Computed values

Calculations on K2Li4SbAs (Pmm2) with PBEsol yield a hole mass (harmonic mean over directions) of 0.345 m_e, a shear modulus (Hill average) of 12.26 GPa, a Young's modulus (Hill average) of 30.36 GPa, a highest zone-centre vibration of the computed cell of 430.6 cm⁻¹, an energy of mixing from KLi2As and KLi2Sb in the Pmmn structure of 6.177 meV/atom and a Poisson's ratio (Hill average) of 0.238. Calculations on CoPTe (P213) with PBEsol yield a hole mass (harmonic mean over directions) of 0.335 m_e, a shear modulus (Hill average) of 101.8 GPa, a Young's modulus (Hill average) of 246.5 GPa, an elastic constant C11 of 326.8 GPa and an elastic constant C12 of 49.26 GPa. With r2SCAN+SOC, we obtain for Pb4CdTe5 (C2/m) (remark: doubtful: the gap is so narrow that the bands may be inverted) a hole mass (harmonic mean over directions) of 0.076 m_e. Calculations on Mg4AlGa3S10 (Cm) with r2SCAN+D3(BJ) yield a hole mass (harmonic mean over directions) of 0.851 m_e and an energy of mixing from Mg2Ga2S5 and Mg2Al2S5 in the P-3m1 structure of 0.179 meV/atom.